First-principles data

Pd6AlIn (R-3m), 2 + 2 superlattice by DFT (LDA) → density of states N(E) averaged over approximately E_F ± 0.4 eV 0.772 states/eV per atom
TiNbC (P3m1), 3 + 3 superlattice by MS-B86bl → density of states N(E) averaged over approximately E_F ± 0.4 eV 0.717 states/eV per atom
RuKO3 (Pm-3m, cubic) by DFT-PBEsol → density of states N(E) averaged over approximately E_F ± 0.4 eV 0.735 states/eV per atom
BiGd4SbO4 (Pmmn, orthorhombic), 2/2 superlattice by DFT-PBEsol → density of states N(E) averaged over approximately E_F ± 0.4 eV 0.142 states/eV per atom, spin polarisation of the electronic states near the Fermi level -10.76 %, maximum local spin moment 6.827 Bohr magnetons
Sc2C (P-3m1, trigonal) by DFT-HSE06 → density of states N(E) averaged over approximately E_F ± 0.4 eV 0.539 states/eV per atom
TlZn2Nb (P4/mmm, tetragonal) by vdW-DF-cx → density of states N(E) averaged over approximately E_F ± 0.4 eV 0.308 states/eV per atom
ordered Mg0.5Cd0.5Te (P4/mmm, tetragonal) by SCAN → density of states N(E) averaged over approximately E_F ± 0.4 eV 0.291 states/eV per atom
Y2La2PTeSe2 (P2/m, monoclinic), 2/2 superlattice by DFT-PBEsol → density of states N(E) averaged over approximately E_F ± 0.4 eV 0.431 states/eV per atom
Al3Ni2 (I4/mmm, tetragonal) by DFT (LDA) → density of states N(E) averaged over approximately E_F ± 0.4 eV 0.280 states/eV per atom
BiSmO2Br2 (P4mm, tetragonal), 1/1 superlattice by LDA (VWN) (remark: doubtful: the average over energy may be far from the value at the Fermi level itself, and can even change the other way) → density of states N(E) averaged over approximately E_F ± 0.4 eV 1.419 states/eV per atom
ordered Zr1.5Ti1.5Sn (P-6m2, hexagonal), 1/1 superlattice by DFT (LDA) → density of states N(E) averaged over approximately E_F ± 0.4 eV 1.202 states/eV per atom
Sn4S4Se3Te (P3m1) by rev-vdW-DF2 → density of states N(E) averaged over approximately E_F ± 0.4 eV 0.213 states/eV per atom
Zn2Au3Ta (P4/mmm, tetragonal) by DFT (LDA) → density of states N(E) averaged over approximately E_F ± 0.4 eV 0.388 states/eV per atom
PdPtSi (P4/nmm, tetragonal) by DFT (LDA) → density of states N(E) averaged over approximately E_F ± 0.4 eV 0.227 states/eV per atom
AuCuAgI2Br2 (C2, monoclinic), 1/1 superlattice by GFN1-xTB (tight binding) (remark: doubtful: it relaxed to a cell whose proportions differ from the given one's by over 8%) → density of states N(E) averaged over approximately E_F ± 0.4 eV 1.480 states/eV per atom
ordered Zr0.5Ti0.5Al3 (I4mm, tetragonal), 1/1 superlattice by DFT-PBEsol → density of states N(E) averaged over approximately E_F ± 0.4 eV 0.322 states/eV per atom